DFT results

| Compound | Space group | Functional | Minimum nickel–iridium bond distance d_min [Å] | Minimum nickel–rhodium bond distance d_min [Å] | Minimum iron–iridium bond distance d_min [Å] |
|---|---|---|---|---|---|
| FeNiRhIr | Pmm2 | r2SCAN meta-GGA | 2.58 | 2.58 | 2.59 |